First-principles data

Compound, Space group, Case, Functional, Result
α-quartz SiO2, P3221, "N on O's site next to interstitial Na, charge +1, spin 1/2, about C1 symmetry, nucleus: N with 2 Si at 1.72 to 1.73 Å and 1 Na at 2.43 Å, part of the defect and with the most spin", DD-PBE0 on HSE06 geometries, isotropic ¹⁴N hfcc 28.4 MHz; ¹⁴N anisotropic hyperfine constant b (A∥ = a + 2b) 40.6 MHz; CQ(¹⁴N) 5.78 MHz; Voronoi atomic spin population ρ 0.903 electrons
Mo, "Im-3m, no. 229", "ordered La-for-Mo substitution (1 per 16 Mo sites), Mo15La cell in Pm-3m, no net charge, uniaxial-stress tension in [100], other stress components zero", DFT (r2SCAN), ε_trans along [010] at ε_axial = +1% -0.2 %; ε_trans along [010] at ε_axial = +2.5% -0.6 %; ε_trans along [010] at ε_axial = +5% -1.1 %; ε_trans along [010] at ε_axial = +7.5% -1.7 %; ε_trans along [010] at ε_axial = +8.8% -2.0 %; ε_trans along [010] at ε_axial = +10% -2.3 %